Computed values

## monoclinic LiBiSi2O6 (C2/c)
HSE06 results
calculated lowest direct bandgap: 5.10 eV
calculated band gap including spin-orbit coupling: 4.64 eV

## triclinic Cu3V2O8 (P-1)
r²SCAN+U results
calculated lowest direct bandgap: 1.76 eV

## orthorhombic In2HfO5 (Pnma)
r2SCAN results
calculated lowest direct bandgap: 2.27 eV

## CuMg2InSe4 (Cm)
HSE06 results
calculated lowest direct bandgap: 1.04 eV